Task: estimate the ωB97M-V//ωB97X-D3(BJ) result for the gas-phase dissociative ionization e⁻ + NbO(OMe)2 → NbO(OMe)⁺ + OCH3 + 2 e⁻ (remark: not checked against measurements).
Answer: thermochemical threshold energy at 0 K 11.82 eV

Task: estimate the CCSD(T)//ωB97X-D3(BJ) result for the gas-phase dissociative ionization e⁻ + BMe3(AsH3) → BMe2(AsH3)⁺ + CH3 + 2 e⁻ (remark: not checked against measurements).
Answer: thermochemical threshold energy at 0 K 9.36 eV

Q: What does r2SCAN-D4//ωB97X-D3(BJ) give for the SeF4⁺ + O + 2e⁻ channel in electron ionization of gaseous SeOF4 (remark: not checked against measurements)?
A: The thermochemical threshold energy at 0 K is 14.14 eV.

Task: estimate the PBE0-D3(BJ)//ωB97X-D3(BJ) result for the gas-phase dissociative ionization e⁻ + Mo(NtBu)2H → Mo(NtBu)2 + H⁺ + 2 e⁻ (remark: not checked against measurements; a ground state's spin is unsure).
Answer: thermochemical threshold energy at 0 K 16.65 eV

Task: estimate the B2GP-PLYP-D3(BJ)//ωB97X-D3(BJ) result for the gas-phase dissociative ionization e⁻ + NiCl2(SMe2) → NiCl(SMe2) + Cl⁺ + 2 e⁻ (remark: not checked against measurements; the double hybrid and the other functionals disagree).
Answer: thermochemical threshold energy at 0 K 15.48 eV

Task: estimate the r2SCAN-D4//ωB97X-D3(BJ) result for the gas-phase dissociative electron attachment e⁻ + WO2Me2 → WO2Me⁻ + CH3 (remark: not checked against measurements).
Answer: thermochemical threshold energy at 0 K 1.71 eV

Task: estimate the B2GP-PLYP-D3(BJ)//ωB97X-D3(BJ) result for the gas-phase dissociative electron attachment e⁻ + SiMe2(NH2) → SiMe2⁻ + NH2 (remark: not checked against measurements).
Answer: thermochemical threshold energy at 0 K 3.06 eV

Task: estimate the ωB97M-V//ωB97X-D3(BJ) result for the gas-phase DEA reaction SeO2Br2 + e⁻ → SeOBr2⁻ + O (remark: not checked against measurements).
Answer: thermochemical threshold energy at 0 K -0.79 eV

Q: What does PBE0-D3(BJ)//ωB97X-D3(BJ) give for the gas-phase dissociative electron attachment e⁻ + SiMe3(CF3) → SiMe2(CF3) + CH3⁻ (remark: not checked against measurements)?
A: The thermochemical threshold energy at 0 K is 3.93 eV.

Task: estimate the PBE0-D3(BJ)//ωB97X-D3(BJ) result for the gas-phase dissociative electron attachment e⁻ + ZnMe(NEtMe) → ZnMe⁻ + NEtMe (remark: not checked against measurements).
Answer: thermochemical threshold energy at 0 K 2.10 eV

Task: estimate the ωB97M-V//ωB97X-D3(BJ) result for the electron-induced loss of a singly charged chlorine cation from gas-phase SiHFCl2 leaving neutral SiHFCl and 2 free electrons (remark: not checked against measurements).
Answer: thermochemical threshold energy at 0 K 17.92 eV

Task: estimate the CCSD(T)//ωB97X-D3(BJ) result for the gas-phase dissociative ionization e⁻ + InMePh → InMe⁺ + Ph + 2 e⁻ (remark: not checked against measurements).
Answer: thermochemical threshold energy at 0 K 8.96 eV

Q: What does B2GP-PLYP-D3(BJ)//ωB97X-D3(BJ) give for the gas-phase DEA reaction TaO2F + e⁻ → TaO2⁻ + F (remark: not checked against measurements)?
A: The thermochemical threshold energy at 0 K is 3.77 eV.

Q: What does r2SCAN-D4//ωB97X-D3(BJ) give for the gas-phase ion-pair formation e⁻ + nPr → C2H4⁺ + CH3⁻ + e⁻ (parent molecule: propyl radical) (remark: not checked against measurements)?
A: The thermochemical threshold energy at 0 K is 11.37 eV.

Q: What does B2GP-PLYP-D3(BJ)//ωB97X-D3(BJ) give for the gas-phase dissociative electron attachment e⁻ + AlMeCl2 → AlCl2⁻ + CH3 (remark: not checked against measurements)?
A: The thermochemical threshold energy at 0 K is 1.25 eV.

Task: estimate the r2SCAN-D4//ωB97X-D3(BJ) result for the gas-phase electron-impact dissociative ionization Co(OH) + e⁻ → OH⁺ + Co + 2e⁻ (remark: not checked against measurements).
Answer: thermochemical threshold energy at 0 K 16.58 eV

Task: estimate the PBE0-D3(BJ)//ωB97X-D3(BJ) result for the gas-phase dissociative ionization e⁻ + AlMe2(OSiMe3) → AlMe2 + OSiMe3⁺ (rearranged) + 2 e⁻ (remark: not checked against measurements).
Answer: thermochemical threshold energy at 0 K 11.64 eV

Task: estimate the r2SCAN-D4//ωB97X-D3(BJ) result for the electron-induced loss of a singly charged iodine cation from gas-phase MnI(CO) leaving neutral Mn(CO) and 2 free electrons (remark: not checked against measurements; includes a large, rough spin-orbit shift; a ligand is only loosely held, with no true bond).
Answer: thermochemical threshold energy at 0 K 14.16 eV

Task: estimate the ωB97M-V//ωB97X-D3(BJ) result for gas-phase NCO⁺ formation via e⁻ + MoF5(NCO) → MoF5 + NCO⁺ + 2e⁻ (remark: not checked against measurements; far from the other functionals).
Answer: thermochemical threshold energy at 0 K 13.85 eV

Task: estimate the r2SCAN-D4//ωB97X-D3(BJ) result for the gas-phase ion-pair formation e⁻ + RuCp(SiH3)(CO) → RuCp(SiH3)⁻ + CO⁺ + e⁻ (remark: not checked against measurements; a ground state's spin is unsure).
Answer: thermochemical threshold energy at 0 K 15.86 eV

Task: estimate the ωB97M-V//ωB97X-D3(BJ) result for the gas-phase ion-pair formation e⁻ + TiCl(NMe2) → TiCl⁺ + NMe2⁻ + e⁻ (remark: not checked against measurements; unsure, as CCSD(T) disagrees).
Answer: thermochemical threshold energy at 0 K 9.94 eV

Q: What does ωB97M-V//ωB97X-D3(BJ) give for the gas-phase dissociative ionization e⁻ + AlEt → Al⁺ + C2H5 + 2 e⁻ (remark: not checked against measurements)?
A: The thermochemical threshold energy at 0 K is 8.48 eV.

Task: estimate the B2GP-PLYP-D3(BJ)//ωB97X-D3(BJ) result for the gas-phase dissociative electron attachment e⁻ + Ti(NEt2)2 → Ti(NEt2)⁻ + NEt2 (remark: not checked against measurements).
Answer: thermochemical threshold energy at 0 K 2.99 eV

Q: What does CCSD(T)//ωB97X-D3(BJ) give for the dissociative ionization channel e⁻ + Ru(O2CH) → O2CH⁺ + Ru + 2e⁻ (gas phase, rearranged cation) (remark: not checked against measurements; an atom's spin-orbit lowering may be too small)?
A: The thermochemical threshold energy at 0 K is 11.28 eV.

Task: estimate the B2GP-PLYP-D3(BJ)//ωB97X-D3(BJ) result for the gas-phase DEA reaction RhO3 + e⁻ → RhO2⁻ + O (remark: not checked against measurements; the double hybrid and the other functionals disagree).
Answer: thermochemical threshold energy at 0 K -0.75 eV

Task: estimate the PBE0-D3(BJ)//ωB97X-D3(BJ) result for the gas-phase dissociative electron attachment e⁻ + BHFCl → BHF + Cl⁻ (remark: not checked against measurements).
Answer: thermochemical threshold energy at 0 K 1.74 eV

Q: What does r2SCAN-D4//ωB97X-D3(BJ) give for the gas-phase ion-pair formation e⁻ + CF2=CFCH=CH2 → C2F3⁻ + C2H3⁺ + e⁻ (parent molecule: 1,1,2-trifluoro-1,3-butadiene) (remark: not checked against measurements)?
A: The thermochemical threshold energy at 0 K is 11.71 eV.

Q: What does B2GP-PLYP-D3(BJ)//ωB97X-D3(BJ) give for the gas-phase dissociative ionization e⁻ + TiCl4(NCMe) → TiCl3(NCMe)⁺ + Cl + 2 e⁻ (NCMe: acetonitrile) (remark: not checked against measurements)?
A: The thermochemical threshold energy at 0 K is 10.16 eV.

Task: estimate the CCSD(T)//ωB97X-D3(BJ) result for the gas-phase ion-pair dissociation e⁻ + RuBr(CO)2 → Ru(CO)2⁺ + Br⁻ + e⁻ (remark: not checked against measurements).
Answer: thermochemical threshold energy at 0 K 7.68 eV

Q: What does ωB97M-V//ωB97X-D3(BJ) give for the gas-phase dissociative ionization e⁻ + BCl2(NHMe) → BCl(NHMe) + Cl⁺ + 2 e⁻ (remark: not checked against measurements)?
A: The thermochemical threshold energy at 0 K is 18.27 eV.

Task: estimate the ωB97M-V//ωB97X-D3(BJ) result for the gas-phase dissociative ionization e⁻ + BH2(NEtMe) → BH2 + NEtMe⁺ (rearranged) + 2 e⁻ (remark: not checked against measurements).
Answer: thermochemical threshold energy at 0 K 10.84 eV

Q: What does B2GP-PLYP-D3(BJ)//ωB97X-D3(BJ) give for the gas-phase ion-pair formation e⁻ + Co(C2Me2)(CO)(NO) → Co(C2Me2)(CO)⁺ + NO⁻ + e⁻ (C2Me2: 2-butyne) (remark: not checked against measurements)?
A: The thermochemical threshold energy at 0 K is 7.70 eV.